{"formula": "Hf4N4At3Br", "sg": "Fmm2", "xc": "optB88-vdW", "remark": "doubtful: it includes the strain energy of another functional's geometry", "HfNAt–HfNBr mixing energy (Pmmn endmembers as reference) [meV/atom]": -0.404}